First-principles data

formula; symmetry; system; method; remark; result; expt.
parallel bilayer of GaSe-type InTe in AbbA BccB stacking; -; sites lettered from the bottom, anions in capitals; HSE06 on r²SCAN+rVV10 geometries; not checked against measurements; "valence band maximum with respect to the top-side vacuum level, at 0.12 of the Γ→K distance -5.501 eV; fraction of the VBM probability density in layer 1 from the bottom 49 %; fraction of the VBM probability density in layer 2 from the bottom 51 %; CBM at Γ vs. vacuum (top surface) -3.768 eV; share of the CBM partial charge density in layer 1 from the bottom 50 %; share of the CBM partial charge density in layer 2 from the bottom 50 %"; -
amorphous Ga-Zn oxide (Ga:Zn = 5:1); -; "Zn atom (bonded to 5 O; 3.69 Å from the defect) at interstitial H (charge -1; as H on metal; nearest metals Zn at 1.6 Å, Ga at 1.7 Å, Ga at 3.0 Å, Ga at 3.1 Å and Ga at 3.6 Å)"; r2SCAN; "not checked against measurements; a learned potential made the glass; usually not the lowest form at this charge; without the cell's charged background, about 0.2 eV higher per unit of positive charge; with the core hole its sign may differ"; "Zn 1s XPS binding energy shift (initial-state approximation) referenced to the mean of all Zn sites in the defect-free film -0.09 eV; ΔE_B(Zn 1s, initial state) with respect to the same site in the defect-free cell -0.08 eV"; -
Mo(NH2)(PF3)2* → Mo(NH2)(PF3)* + PF3* on the Mo/N-terminated β-Mo2N(001) surface; -; -; r²SCAN+rVV10//rev-vdW-DF2; "the same calculation in rev-vdW-DF2 missed its lab check; an earlier saddle may be higher; only an estimate, as no saddle converged"; intrinsic activation energy of the surface step, from the adsorbed reactant 0.33 eV; -
normal spinel Al2MgO4; -; Au incorporated on the Mg sublattice, with the pure elements as reservoirs; r²SCAN with HSE06 band edges; not checked against measurements; "midgap formation energy 8.57 eV; favored charge state for the Fermi level at the gap center -1 e"; -
a-InGaZnO4; -; "O atom (neighbours Zn at 2.01 Å (which has 4 O), In at 2.12 Å (5 O), In at 2.15 Å (5 O), Ga at 2.19 Å (4 O); 3.83 Å from the defect) at an O vacancy holding one H (charge -1; as H on metal; the missing O was bonded to 2 In and 1 Zn; nearest metals In at 1.8 Å, In at 1.9 Å, Zn at 2.2 Å, Ga at 2.8 Å and Ga at 3.0 Å)"; LAK ΔSCF on r²SCAN geometries; "not checked against measurements; a learned potential made the glass; the structure isn't a minimum in HSE06; it may ionize in a larger cell; metals trap two of the electrons, and in HSE06 such forms are almost never as stable as charge +1; without the cell's charged background, about 0.2 eV higher per unit of positive charge"; O 1s XPS binding energy shift vs. the mean over O atoms in the defect-free film -0.26 eV; -
aqueous reaction in which H2O2 combined with HCl oxidizes the silicon–silicon bond of Si(SiH3)3-SiH3 (a molecular model of silicon); -; 3 further explicit waters, etchant at 1 mol/L, its parts already together, one-step oxidation; LC-ωPBE-D3(BJ)/SMD//B3LYP-D4; this method missed its lab check; "reactant-complex free energy at 25 °C, referenced to the free reactants 26.8 kJ/mol; ΔG‡ (separated-reactant reference), 2 Si-O bonds form while Si-Si and O-O break and 2 H transfer, 25 °C 144.7 kJ/mol; Gibbs free energy change from the separated reactants to the product complex at 25 °C -439.3 kJ/mol"; -
amorphous oxide with a metal composition of In:Ga:Zn = 5:1:3; -; "O atom (neighbours Zn at 1.93 Å (which has 4 O), Zn at 1.98 Å (4 O), Zn at 2.00 Å (4 O), In at 2.35 Å (5 O); 3.05 Å from the defect) at an O vacancy holding one H (charge +1; as H on metal; the missing O was bonded to 3 In and 1 Zn; nearest metals Zn at 1.9 Å, In at 2.1 Å, In at 2.2 Å, In at 2.8 Å and Zn at 3.0 Å)"; r²SCAN ΔSCF; "not checked against measurements; a learned potential made the glass; without the cell's charged background, about 0.2 eV higher per unit of positive charge"; O 1s XPS binding energy shift vs. the mean over O atoms in the defect-free film -0.32 eV; -
W; Im-3m; (734) surface, unreconstructed, vicinal to (211); r²SCAN+rVV10 on rescaled PBEsol geometries; not checked against measurements; E_surf 4.16 J/m^2; W (Im-3m): mean surface energy 2.9 J/m² (crystal-vapor)
rhombohedral YOF; R-3m; Be on Y's site; r²SCAN with HSE06 band edges; this method missed its lab check on levels; "zero-phonon line energy E_ZPL for capture of an electron by the defect with charge 0 5.34 eV; lattice relaxation energy for electron capture by the 0 charge state 1.62 eV; mean phonon energy of the q → q − 1 electron-capture transition with q = 0 49 meV; lower-bound Huang-Rhys factor for capture of an electron by the defect with charge 0 32.8; classical electron capture barrier for charge state 0 2.14 eV; 300 K emission peak width (FWHM) for capture of a CBM electron by the 0 charge state 0.77 eV"; -
GaN(0001) with F:Ga(top) = 3:4 after 1.0 HF per nm² have adsorbed; -; 1.05 nm² cell; r²SCAN+rVV10; the polar slab has an unscreened field; ΔV_vac relative to the unmodified surface, referenced to the bulk-like potential in the slab interior -0.64 eV; -
SiH4 on the CO-modified Mo3Si(110) slab (silicon termination, initial CO surface density 3.0 per nm²); -; 1.35 nm² cell; rev-vdW-DF2; -; "minimum adsorbate–surface Si–Mo distance 2.64 Å; minimum Si(ads)-Si(surf) bond distance 2.76 Å; minimum adsorbate–surface H–Mo distance 1.82 Å; largest Si-H bond length inside the adsorbate 1.71 Å"; -
monoclinic Ga2O3; -; S incorporated on the O sublattice, on the O site with 3 Ga neighbours at a mean 1.91 Å, net spin 0 μB at charge +4 and 1 μB at charge +3, in a metastable form at charge +4; DD-r²SCAN; "it has rearranged away from the named sites; the same atoms are lower as another defect; one charge is never the lowest (negative U)"; "ε(+4/+3) − E_v 2.42 eV; E_c − ε(+4/+3) 3.12 eV"; -
SiH2I2 + CH3C(O)OH → SiHI2OC(CH3)(O) + H2 (gas-phase protonolysis); -; -; transition-state theory with Eckart tunneling on ωB97M-V//ωB97X-D3(BJ); this method missed its lab check on rates; "log10 of the high-pressure-limit rate constant (cm³ molecule⁻¹ s⁻¹) at 100 °C -26.0; log10 of the high-pressure-limit rate constant (cm³ molecule⁻¹ s⁻¹) at 200 °C -23.8; log10 of the high-pressure-limit rate constant (cm³ molecule⁻¹ s⁻¹) at 300 °C -22.3; log10 of the high-pressure-limit rate constant (cm³ molecule⁻¹ s⁻¹) at 400 °C -21.3"; -
C(100)-(2×1):H diamond with one H per dimer C; -; etch step (*C)2(*CH)CH + HCl(g) → (*C)(*CH)CHCl + *CH (HCl breaking the C-C back bond), 1.01 nm² cell; RPBE//r²SCAN+rVV10; r2SCAN+rVV10 missed its lab check on barriers; "reaction barrier measured from the adsorbed initial state 4.20 eV; TS energy relative to isolated reactants 4.27 eV; reverse barrier height 0.24 eV; overall activation energy (maximum energy increase from any state to any subsequent state) 4.27 eV"; -
amorphous In-Ga-O with In:Ga = 1:2; -; "In atom (bonded to 6 O; 2.95 Å from the defect) at interstitial H (charge +1; as a hydroxyl; nearest metals Ga at 2.4 Å, In at 2.6 Å, In at 2.7 Å, In at 2.9 Å and Ga at 3.1 Å)"; r2SCAN; "such values missed their lab check, which had only other elements; a learned potential made the glass; the sign means little, as η is near 1"; "quadrupole coupling constant C_Q of ¹¹⁵In 148 MHz; η_Q 0.99"; -
amorphous In-Ga oxide (In:Ga = 1:1); -; "In atom (with a share of the trapped electrons; neighbours O at 2.09, 2.17, 2.18 and 2.25 Å; nearest metal In at 3.02 Å; 2.69 Å from the defect) at interstitial H (charge -1; as a hydroxyl; nearest metals Ga at 2.3 Å, In at 2.6 Å, In at 2.7 Å, Ga at 2.7 Å and Ga at 2.7 Å)"; r2SCAN; "such values missed their lab check, which had only other elements; a learned potential made the glass; metals trap two of the electrons, and in HSE06 such forms are almost never as stable as charge +1; includes a lasting rearrangement of the glass"; "quadrupole coupling constant C_Q of ¹¹⁵In -173 MHz; η_Q 0.19"; -
N/Nb(110) with 1.1 N atoms nm⁻² adsorbed on the originally clean surface; -; 0.92 nm² cell; r²SCAN+rVV10; -; back bonds broken per computational cell 0; -
gaseous AlCl2(hmds); -; name: (bis(trimethylsilyl)amido)dichloroaluminium; binary-encounter-Bethe (BEB) theory on Hartree-Fock orbitals with an ωB97M-V threshold; this method missed its lab check; peak electron-impact total ionization cross section (TICS) 32.8 Å²; -
Q³ α-cristobalite SiO2(101) surface (4.9 SiOH nm⁻²); -; "band of the torsion of OH bonded to Hf (the higher in wavenumber of 2 such; one mode per cell) at the reacting site after the step O-Hf(C5H5)(NMe2)(OH)* + H2O → O-Hf(C5H5)(OH)2* + HNMe2 (earlier: HfCp(NMe2)3 binds at O-H and loses NMe2 as HNMe2, then H2O replaces the grafted group's NMe2 with OH, releasing HNMe2), 1.6 nm² cell"; rev-vdW-DF2; "not checked against measurements; the product may have lower forms; less sure, as it couples to atoms that were held"; infrared intensity I_⊥ (per cell, field perpendicular to the surface plane) 59 km/mol; -
amorphous oxide with a metal composition of In:Ga:Zn = 1:3:6; -; "O atom (bonded to 1 In, 1 Ga and 1 Zn; to 1 In, 2 Ga and 1 Zn without the defect; 3.02 Å from the defect) at interstitial H (charge +1; as a hydroxyl; nearest metals Zn at 2.4 Å, Zn at 2.4 Å, Zn at 2.5 Å, Ga at 2.6 Å and Zn at 2.6 Å)"; r2SCAN; "not checked against measurements; a learned potential made the glass; without the cell's charged background, about 0.2 eV higher per unit of positive charge; with the core hole its sign may differ"; "O 1s XPS binding energy shift (initial-state approximation) referenced to the mean of all O sites in the defect-free film -0.17 eV; ΔE_B(O 1s, initial state) with respect to the same site in the defect-free cell -0.81 eV"; -
AlN; -; Zr incorporated on the Al sublattice paired with O incorporated on the N sublattice, charge 0, spin 1, about Cs symmetry, nucleus: Al with 4 N at 1.87 to 1.91 Å, 2.9 Å from the atom with the most spin, mean of 2 alike; DD-PBE0 on HSE06 geometries; "the ground state is unsure; the isotropic part lacks core polarization"; "²⁷Al isotropic hyperfine coupling constant 6.53 MHz; axial part b of the aluminum-27 hyperfine interaction (A∥ = A_iso + 2b) 0.69 MHz"; -
cubic Rh; Fm-3m, cubic; substitutional-interstitial Ti-H pair (Ti on the Rh site), 108-site supercell, 4.27 Å apart, sharing 1 host neighbour, H beside 6 Rh; r2SCAN; -; closest H-Rh contact 1.94 Å; -
shorted MIM structure with iridium-terminated IrAl(001) plates and a (001)-oriented P4mm PbZr0.5Ti0.5O3 insulator; -; 16 cation planes thick, ending in (Zr,Ti)O2 below and PbO above, ordered alloy, CsCl-type IrAl strained to fit the film, abrupt single-domain model, polarized away from the top interface; PBEsol on r²SCAN+rVV10 geometries; "the same calculation in HSE06 missed its lab check; the electrode is strained by up to 5.7%; carriers spilled into the film in r2SCAN+rVV10, so barriers and fields reflect a pinned band edge, not the interface"; "E_C − E_F at the interface that the polarisation points away from 1.14 eV; electron barrier Φ_e at the interface with positive bound polarization charge -0.25 eV; Φ_p (P pointing away from the interface) 1.28 eV; depth of the valence-band maximum below the electrode Fermi level (P toward the interface) 2.66 eV"; -
trivalent carbon defect bonded to three silicon atoms near the interface of SiO2 on the polar faces of 4H-SiC; -; 0.8 Å into the 4H-SiC from interface 2, the C face, (000-1), of 4H-SiC against SiO2, total charge 0, reaction: C• + H2S → C-SH + H; HSE06 + transition-state theory with a kT/h prefactor; "one path at one site in one model; the bonds that change differ from those named; not checked against measurements"; "common logarithm of the forward rate coefficient in s⁻¹, with zero-point correction, at 125 °C -11.7; common logarithm of the forward rate coefficient in s⁻¹, with zero-point correction, at 400 °C -1.4"; -